SrF (P4/nmm) was studied in r²SCAN+rVV10, where its N(E_F) equals 0.21 per eV per atom and its γ_band equals 1.00 mJ/(mol K²).

Ba4As2Cl (R-3m) was studied in r²SCAN+rVV10, where its N(E_F) equals 0.12 per eV per atom and its γ_band equals 2.03 mJ/(mol K²).

ScYC (P3m1) was studied in r²SCAN+rVV10, where its N(E_F) equals 0.49 per eV per atom and its γ_band equals 3.45 mJ/(mol K²).

Ga2AgBa5 (I4/mcm) was studied in r²SCAN, where its N(E_F) equals 0.83 per eV per atom and its γ_band equals 15.68 mJ/(mol K²).

Within r²SCAN+rVV10, NiBa3 (Cmmm) is found to have a N(E_F) of 0.74 per eV per atom and a γ_band of 7.00 mJ/(mol K²).

PdFeBa2O6 (Fm-3m) was studied in r²SCAN+U, where its N(E_F) equals 0.50 per eV per atom and its γ_band equals 11.8 mJ/(mol K²).

AlBa (R-3m) was studied in r²SCAN+rVV10, where its N(E_F) equals 0.42 per eV per atom and its γ_band equals 2.00 mJ/(mol K²).

Ba2O (P4/nmm) was studied in r²SCAN+rVV10, where its N(E_F) equals 0.25 per eV per atom and its γ_band equals 1.74 mJ/(mol K²).